Simulation summary

Compound  Symmetry  System  Functional  Remark  Result
tetragonal ZrTiAs  I4/mmm  external pressure of 5 GPa  DFT-LDA  -  DOS near EF (about ±0.2 eV) 0.531 states/eV per atom
Zr3Ti3AgIn  R3  -  DFT-LDA  -  DOS near EF (about ±0.4 eV) 1.049 states/eV per atom
monoclinic Sr2LaNbO6  C2/m  -  DFT (r2SCAN)  -  average distance from Sr to its 5 nearest neighbors 2.562 Å
tetragonal ordered ZnS0.2Se0.8  I-4  -  DFT (PBEsol)  -  ΔEf -0.70 eV atom⁻¹
cubic ordered Mg0.25Zn0.75S  P-43m  in the Zn3CdS4 lattice  DFT (PBEsol)  -  static dielectric constant ε0 8.7
orthorhombic MnPt5  Cmmm  (010) in-plane biaxial strain of -2%  r²SCAN+rVV10  -  magnetic moment per atom 0.89 μB per atom
orthorhombic NbMo2Pt  Ama2  -  DFT (PBEsol)  -  volume per atom 15.8 Å3/atom
Be2ZnHgSe4  I-4  -  PET-OMat-S (machine-learned potential)  without LO-TO splitting  highest optical phonon frequency at Γ 490 cm^-1
tetragonal ordered K0.5Na0.5MgAs  P4mm  -  PBE0  without LO-TO splitting  highest optical phonon frequency at Γ 307 cm^-1
tetragonal CaMgPd6  P4/mmm  -  PET-MAD-S 1.6 (machine-learned potential)  -  volume per atom 16.1 Å3/atom
tetragonal HfPdNi2Ge2  P4mm  (001) in-plane biaxial strain of +3%  HISS+SOC  -  theoretical energy band gap 0.00 eV
tetragonal Na2TlNbO4  I-42m  (001) in-plane biaxial strain of -3%  AM05  -  E_strain 2.438 meV atom⁻¹; mean biaxial stress (tension positive) -0.721 GPa
orthorhombic TaMoIrPt  Pmmm  -  DFT (PBEsol)  -  electron-phonon resistivity at 300 K 8.8 uOhm cm
tetragonal ZrVSn  P4/nmm  -  optB88-vdW  -  DOS near EF (about ±0.4 eV) 0.600 states/eV per atom
monoclinic HfPdSi  C2/m  -  DFT-LDA  -  DOS near EF (about ±0.2 eV) 0.385 states/eV per atom
ZrAgIn  F-43m  -  GAM  -  volume per atom 24.2 Å3/atom
rhombohedral V4Mo  R-3m  external pressure of 8 GPa  hybrid DFT (HSE06)  -  theoretical energy band gap 0.00 eV
monoclinic Hf2ZrSnSe4S4  C2/m  -  rVV10  -  volume per atom 24.8 Å3/atom
GaNbO4  F-43m  -  DFT-LDA  -  average high-frequency dielectric constant 2.459; n∞ (orientational average) 1.568; signed birefringence (nε − nω) 0.000
trigonal WMo5  P-3m1  -  DFT (r2SCAN)  -  DOS near EF (about ±0.2 eV) 0.532 states/eV per atom; ħω_p (directional average) 8.185 eV; in-plane Drude plasma frequency 8.140 eV; bare c-axis plasma frequency ωp,c 8.275 eV; directionally averaged resistivity–mean free path product 6.739 10⁻¹⁶ Ω m²; bulk resistivity × MFP, basal plane 6.801 10⁻¹⁶ Ω m²
tetragonal SrHfO3  I4/mcm  (001) in-plane biaxial strain of +2%  DFT (r2SCAN)  -  volume per atom 14.1 Å3/atom
In3Ga2Al2P7  I-4m2  -  GFN1-xTB (tight binding)  -  GH 31.74 GPa; isotropic Young's modulus in the Voigt–Reuss–Hill (VRH) scheme 82.92 GPa; stiffness matrix element C11 119.6 GPa; stiffness matrix element C12 37.21 GPa; stiffness matrix element C13 57.68 GPa; stiffness matrix element C33 98.36 GPa
orthorhombic Si2CN4  Aea2  +2.4% uniaxial strain parallel to [100]  DFT (PBEsol)  without LO-TO splitting  highest optical phonon frequency at Γ 2306 cm^-1
Cs3K2AgSb2  R-3m  -3% biaxial strain in the (0001) plane  DFT (PBEsol)  -  E_strain 9.690 meV atom⁻¹; mean biaxial stress (tension positive) -1.374 GPa
tetragonal NaAlO2  I-42d  -  DFT (PBEsol)  -  theoretical direct gap Eg,dir 4.211 eV
rhombohedral Mg2RhAl3  R-3m  -  DFT (PBEsol)  -  electron-phonon resistivity at 300 K 15.2 uOhm cm
NaKPdC2  P3m1  -  DFT (PBEsol)  doubtful  harmonic mean of the directional hole effective masses 0.746 m_e
Ir3PtSi4  P4/mmm  -  WC  -  DOS near EF (about ±0.2 eV) 0.538 states/eV per atom
trigonal ScAlWO6  P-31c  -  DD-RSH-CAM  -  theoretical energy band gap 4.96 eV
trigonal CaAg2Te2  P-3m1  -  DFT (r2SCAN)  -  electron effective mass 0.15 m_e
orthorhombic NaIO3  Pmn2_1  -  GW (G₀W₀@r²SCAN)  doubtful: the step to a band edge, which was taken from another method's bands, may not hold here  theoretical direct gap Eg,dir 3.891 eV; median photon energy hν for optical transitions 8.025 eV
Ti2W2C3  I4/mmm  -  DFT (r2SCAN)  -  electron-phonon resistivity at 300 K 43.3 uOhm cm